Formula	Symmetry	System	Method	Remark	Result
dried amorphous SiO2, with strained, exposed Si and 1.4 free OH per nm²	-	C atom (bonded to 3 H and N; C-N 1.45 Å; one of 3 alike) of intact adsorbed Hf(NEtMe)4, coverage 0.69 per nm²	r2SCAN ΔSCF on r2SCAN+rVV10 geometries	not checked against measurements; one small patch, and a learned potential made the glass; the surface is metastable, as it has a lower form; at best metastable, as a reacted form is lower	core-level C 1s binding-energy shift (relative to C bonded to 3 H and N in gaseous Hf(NEtMe)4) 0.32 eV; initial-state part of the C 1s shift (relative to C bonded to 3 H and N in gaseous Hf(NEtMe)4) 0.88 eV; final-state (screening) part of the C 1s shift (relative to C bonded to 3 H and N in gaseous Hf(NEtMe)4) -0.56 eV
otherwise H-covered 4H-SiC(000-1)	-	reaction SiCl2(g) + CH3* → CH2(SiHCl2)* (insertion in a surface bond) at a surface C atom, a neighbouring C bears H, 0.98 nm² cell	transition-state theory on RPBE//r2SCAN+rVV10	not checked against measurements	log10 of the rate of crossing the barrier in s⁻¹ (from the gas at 1 Torr, per free site, 1100 °C) -5.8; log10 of the rate of crossing the barrier in s⁻¹ (from the gas at 1 Torr, per free site, 1350 °C) -4.5; log10 of the rate of crossing the barrier in s⁻¹ (from the gas at 1 Torr, per free site, 1600 °C) -3.5
Pd2Al3	P-3m1	D513 structure, in tension along [0001], other stresses relaxed	r2SCAN	-	strain energy (at 1% tensile strain) 1.2 meV/atom; strain energy (at 2.5% tensile strain) 6.9 meV/atom; strain energy (at 5% tensile strain) 25.4 meV/atom; strain energy (at 7.5% tensile strain) 51.6 meV/atom; strain energy (at 10% tensile strain) 83.1 meV/atom; strain energy (at 12.5% tensile strain) 118.1 meV/atom
SiO2 on 4H-SiC(1-100)	-	C atom (bonded to 3 Si at 1.78 to 1.79 Å; 0.0 Å from the defect's centre; 0.2 Å into the 4H-SiC from the interface) at a C dangling bond (backed by three Si) (charge -1; 0.2 Å into the 4H-SiC from the interface) in a stack	HSE06	one small model of the interface	intrinsic-atomic-orbital (IAO) charge of C (ground state) -1.21 e
Langmuir-Hinshelwood step hfac* + CH3CH2OH* → Hhfac* + CH3CH2O* on Ir(111)	-	Hhfac: hexafluoroacetylacetone (enol), hfac: hexafluoroacetylacetonate	harmonic transition-state theory on r2SCAN+rVV10//rev-vdW-DF2	the same calculation in rev-vdW-DF2 missed its lab check on barriers; a lower minimum lies just before the saddle	log10 of the forward rate constant in s⁻¹ (200 °C, per site at unit coverages) 11.7; log10 of the forward rate constant in s⁻¹ (300 °C, per site at unit coverages) 11.7; log10 of the forward rate constant in s⁻¹ (400 °C, per site at unit coverages) 11.7
a-GaZnO (Ga:Zn = 1:1)	-	O atom (bonded to 4 Zn; 3.01 Å from the defect) at an O vacancy (charge 0; the missing O was bonded to 2 Ga and 1 Zn; nearest metals Zn at 1.6 Å, Ga at 1.6 Å, Ga at 2.7 Å, Zn at 3.7 Å and Ga at 3.7 Å)	r2SCAN	not checked against measurements; a learned potential made the glass; with the core hole its sign may differ	initial-state O 1s binding-energy shift (relative to its element's mean in the defect-free film) -0.12 eV; initial-state O 1s binding-energy shift (relative to the same atom without the defect) 0.07 eV
gas-phase reaction AlH(CH3)F → Al(CH3) + HF	-	-	optB88-vdW//PBE0-D3(BJ)	not checked against measurements	reaction enthalpy at 298 K 297.3 kJ/mol
pristine Pt(111)	-	tricarbonyl(trimethylenemethane)ruthenium adsorbed, simulation cell cross-section 1.07 nm²	optB88-vdW//r2SCAN+rVV10	not checked against measurements; its electronic state is in doubt; the adsorbed molecule has a nearly broken bond	molecular adsorption energy (negative if bound) -3.35 eV
gas-phase dissociative electron attachment e⁻ + Se(NH2)(OiPr) → Se(OiPr)⁻ + NH2	-	-	r2SCAN-D4//ωB97X-D3(BJ)	not checked against measurements	thermochemical threshold energy at 0 K 0.67 eV
additional copper atom in the amorphous Ta75Si25 matrix	-	relaxation started from the biggest holes in the network, averaged over sites	r2SCAN	a learned potential made the glass	Bader charge of Cu (at rest) -0.93 e; Bader volume of Cu (at rest) 13.5 Å³; magnetic moment of Cu (at rest) 0.0 μB; distance from Cu to its nearest atom (at rest) 2.29 Å
the gas-phase dissociation NbCl5⁻ → NbCl4 + Cl⁻	-	-	ωB97M-V//ωB97X-D3(BJ)	not checked against measurements	dissociation energy at 0 K 2.56 eV
O vacancy plus 2 F near the a-SiO2/a-InGaZnO4 heterointerface, model 2	-	3.2 Å into the a-InGaZnO4 from interface 1	HISS	one site in one model; includes a wider rearrangement of the stack; not checked against measurements	binding energy (positive if bound) relative to 2 free F atoms (charge 0 before and after) 9.86 eV; binding energy (positive if bound) relative to 2 free F atoms (Fermi level at the CBM of amorphous InGaZnO4) 9.86 eV
free pair of neutral sulfur and molybdenum atoms	-	lowest state found, E(AB) − E(A) − E(B)	scalar-relativistic Hartree-Fock	not checked against measurements	interaction energy (0.2 Å apart) 12046.7 eV; interaction energy (0.25 Å apart) 7375.3 eV; interaction energy (0.3 Å apart) 4843.7 eV; interaction energy (0.35 Å apart) 3377.0 eV; interaction energy (0.4 Å apart) 2407.9 eV; interaction energy (0.45 Å apart) 1714.5 eV
tetragonal BaAl2Ge2	#139	after r2SCAN structural relaxation	PBEsol + Boltzmann transport with a constant relaxation time	the same calculation in r2SCAN missed its lab check on Hall coefficients for a constant mean free path	ordinary weak-field Hall coefficient at 295 K (negative if electron-like) (field along a) -2.90 ×10⁻¹⁰ m³/C; ordinary weak-field Hall coefficient at 295 K (negative if electron-like) (field along c) 2.71 ×10⁻¹⁰ m³/C; ordinary weak-field Hall coefficient at 295 K (negative if electron-like) (averaged over directions) -1.03 ×10⁻¹⁰ m³/C
interstitial O in amorphous In-Ga-Zn oxide (In:Ga:Zn = 5:1:6)	-	at a site where it rests at charge 0 as a peroxide ion, with O bonded to In at 2.17 Å, Zn at 2.21 Å, In at 2.55 Å, and O bonded to In at 2.13 Å, In at 2.38 Å, In at 2.41 Å	HSE06 (relaxed in HSE06)	a learned potential made the glass; not checked against measurements, and a related check on crystals missed; one site in one model	effective correlation energy U -0.46 eV
aqueous equilibrium [Mg(H2O)6]²⁺ + C2H4O7P2⁴⁻ ⇌ [Mg(C2H4O7P2)(H2O)4]²⁻ + 2 H2O	-	ligand, in any protonation state: 1-hydroxyethane-1,1-diphosphonate	r2SCAN-D4/SMD//B3LYP-D4 with 12 explicit outer waters	the same calculation in ωB97M-V/SMD missed its lab check; the method's mean absolute error on like measurements is 1.9 log units	log10 of the binding constant at 25 °C 11.1